DFT results

Pb3ZrO5 (P4/nmm) by r2SCAN+rVV10 -> D_calc 8.73 g/cm³, formation energy with respect to competing phases 85 meV atom⁻¹, cohesive energy 5.31 eV per atom
tetragonal barium peroxide (I4/mmm) by r²SCAN -> D_calc 5.65 g/cm³, formation energy with respect to competing phases -208 meV atom⁻¹, cohesive energy 4.66 eV per atom; vs lab value: density = 5.43 g/cm³ (tetragonal)
CuGaGeP3 (Pnnm) by r2SCAN+rVV10 -> D_calc 4.35 g/cm³, formation energy with respect to competing phases 64 meV atom⁻¹, cohesive energy 3.85 eV per atom, electronic density of states at the Fermi level N(EF) 0.10 per eV per atom
Ta7Ge (F4132), without spin polarization by r²SCAN -> D_calc 15.77 g/cm³, cohesive energy 7.60 eV per atom, electronic density of states at the Fermi level N(EF) 0.866 per eV per atom
MgRu (P63/mmc) by r²SCAN -> D_calc 6.31 g/cm³, formation energy with respect to competing phases 221 meV atom⁻¹, cohesive energy 3.90 eV per atom, electronic density of states at the Fermi level N(EF) 0.76 per eV per atom
SrIn2SnN4 (R3m) by r²SCAN -> D_calc 6.80 g/cm³, cohesive energy 3.86 eV per atom
CdBeO2 (Pna21) by r²SCAN -> D_calc 6.07 g/cm³, formation energy with respect to competing phases 90 meV atom⁻¹, cohesive energy 4.67 eV per atom
silver tetraiodozincate (I-4) by r²SCAN -> D_calc 5.21 g/cm³, cohesive energy 2.23 eV per atom
YTi3Sb4 (Fmmm) by r2SCAN+rVV10 -> D_calc 6.93 g/cm³, cohesive energy 4.58 eV per atom, electronic density of states at the Fermi level N(EF) 0.347 per eV per atom
K4Mg2OsTaO6F6 (P4/mmm) by r²SCAN -> D_calc 5.24 g/cm³, formation energy with respect to competing phases 20 meV atom⁻¹, cohesive energy 5.13 eV per atom
Cu5O4 (C2/m) by r2SCAN+U -> D_calc 6.29 g/cm³, formation energy with respect to competing phases 56 meV atom⁻¹
BaGeO2 (P1) by r²SCAN -> D_calc 5.45 g/cm³, formation energy with respect to competing phases 78 meV atom⁻¹, cohesive energy 5.20 eV per atom
Fe2ScMoO6 (R3) by r2SCAN+U -> D_calc 5.25 g/cm³, formation energy with respect to competing phases 47 meV atom⁻¹
PaCo2 (I41/amd) by r²SCAN -> D_calc 11.93 g/cm³, formation energy with respect to competing phases 217 meV atom⁻¹, cohesive energy 5.28 eV per atom, electronic density of states at the Fermi level N(EF) 0.69 per eV per atom
CuIn2WO4 (R3) by r²SCAN -> D_calc 7.85 g/cm³, formation energy with respect to competing phases 104 meV atom⁻¹, cohesive energy 4.98 eV per atom, electronic density of states at the Fermi level N(EF) 0.20 per eV per atom
CrIr2 (P4/mmm), without spin polarization by r²SCAN -> D_calc 18.14 g/cm³, cohesive energy 6.00 eV per atom, electronic density of states at the Fermi level N(EF) 1.157 per eV per atom